Calculated properties

With RPBE//rev-vdW-DF2, we obtain for Rh(CH2CHCH2)(CO) adsorbate on RhSi(011) in the MnP structure type (axis setting b < a < c), Si-terminated and precovered with 6.3 Cl atoms per nm² (1.58 nm² surface supercell) (remark: the same calculation in rev-vdW-DF2 missed its lab check on clean surfaces; it binds differently on the clean surface) a change in adsorption energy from the clean surface (positive if weaker) of 1.22 eV.
Calculations on Al(CH3)3 adsorbed on Mo(321) already carrying 10.8 F adatoms per square nanometre (1.11 nm² surface supercell) with optB88-vdW//rev-vdW-DF2 (remark: the same calculation in rev-vdW-DF2 missed its lab check on clean surfaces; a pose with a barely broken bond is lower; an adsorbed state may be short-lived; it may split as it lands; it binds differently on the clean surface) yield a change in adsorption energy from the clean surface (positive if weaker) of 1.61 eV.
Calculations on SiH2Cl2 adsorbed on Br-precovered (7.4 nm⁻²) Si-terminated Mo3Si(110) (1.35 nm² surface supercell) with rev-vdW-DF2 (remark: this method missed its lab check on clean surfaces; an adsorbed state may be short-lived; it binds differently on the clean surface) yield a change in adsorption energy from the clean surface (positive if weaker) of 1.26 eV.
With optB88-vdW//rev-vdW-DF2, we obtain for (CH3)2NNH2 adsorbed on Rh(111) precovered with 1.3 hfac per nm² (1.57 nm² cell, hfac: hexafluoroacetylacetonate) (remark: the same calculation in rev-vdW-DF2 missed its lab check on clean surfaces; the clean surface's cell may differ in width) a change in adsorption energy from the clean surface (positive if weaker) of -0.57 eV.
Calculations on SiH3N(CH3)2 on NiSi(111) with mixed Ni/Si termination and a Me-amd precoverage of 1.9 per nm² (1.54 nm² cell, Me-amd: N,N'-dimethylacetamidinate) with optB88-vdW//rev-vdW-DF2 (remark: the same calculation in rev-vdW-DF2 missed its lab check on clean surfaces; the layer rearranges into a higher form than its reference, and a lower one may exist; an adsorbed state may be short-lived; it may split as it lands; the search may have missed a lower arrangement of the layer; the clean surface's cell may differ in width; it binds differently on the clean surface) yield a change in adsorption energy from the clean surface (positive if weaker) of 0.30 eV.
Calculations on SiHCl3 on the Co/Si-terminated (100) surface of CoSi at an initial Cl coverage of 8.5 atoms nm⁻² (1.17 nm² surface supercell) with rev-vdW-DF2 (remark: this method missed its lab check on clean surfaces; the surface itself rearranges; a pose with a barely broken bond is lower; an adsorbed state may be short-lived; it may split as it lands; it binds differently on the clean surface) yield a change in adsorption energy from the clean surface (positive if weaker) of 0.84 eV.
Calculations on SiH3Cl adsorbed on Si-terminated IrSi(011) (axes b < a < c) precovered with 4.4 PF3 per nm² (1.57 nm² surface supercell) with r²SCAN+rVV10//rev-vdW-DF2 (remark: the same calculation in rev-vdW-DF2 missed its lab check on clean surfaces; an adsorbed state may be short-lived) yield a change in adsorption energy from the clean surface (positive if weaker) of 0.13 eV.
Calculations on AlCl3 adsorbed on Al/Sc-terminated Al3Sc(111) precovered with 2.5 (MeCp) per nm² (2.03 nm² surface supercell) with optB88-vdW//rev-vdW-DF2 (remark: the same calculation in rev-vdW-DF2 missed its lab check on clean surfaces; the surface itself rearranges; the layer rearranges into a higher form than its reference, and a lower one may exist; an adsorbed state may be short-lived; it may split as it lands; may include a further rebuilding of the surface; the clean surface's cell may differ in width) yield a change in adsorption energy from the clean surface (positive if weaker) of 0.41 eV.